formula & case & theory & remark & result \\
\hline
dehydrated amorphous SiO2 with strained, exposed Si sites and 1.4 free OH/nm² & C atom (bonded to H, O and 2 C) of intact adsorbed AlMe2(OiPr), coverage 0.69 per nm² & PBEsol ΔSCF on r2SCAN+rVV10 geometries & not checked against measurements; one small patch, and a learned potential made the glass; the surface is metastable, as it has a lower form; at best metastable, as a reacted form is lower & ΔBE(C 1s) vs. C bonded to H, O and 2 C in AlMe2(OiPr)(g) 0.79 eV \\
amorphous HfO2 with 6.7 OH groups/nm² & C atom (in C3H7Cl2Si; bonded to 3 H and C) of reacted Si(nPr)Cl3 (split into C3H7Cl2Si (on O) and Cl (on Hf)), coverage 0.84 per nm² & r2SCAN ΔSCF on r2SCAN+rVV10 geometries & not checked against measurements; one small patch, and a learned potential made the glass; other products may be lower & core-level C 1s binding-energy shift (relative to C bonded to 3 H and C in gaseous Si(nPr)Cl3) -1.30 eV; initial-state part of the C 1s shift (relative to C bonded to 3 H and C in gaseous Si(nPr)Cl3) -0.71 eV; final-state (screening) part of the C 1s shift (relative to C bonded to 3 H and C in gaseous Si(nPr)Cl3) -0.59 eV \\
Ru(0001) with 1 ML of H in fcc sites & C atom (in C6H12; bonded to H and 2 C, and to Ru of the surface; C-C 1.49 to 1.54 Å, C-surface Ru 2.17 Å) of reacted 3-hexyne (turned into C6H11 (with H from the slab, on H and Ru)), coverage 0.99 per nm² & RPBE ΔSCF on r2SCAN+rVV10 geometries & not checked against measurements; other products may be lower & core-level C 1s binding-energy shift (relative to C bonded to 2 C in gaseous hexyne, after adding the adsorbate-free surface's work function) -1.24 eV \\